CsAc₂(IO₆)(O₂) (P2/m) by r²SCAN → V/N 17 Å3/atom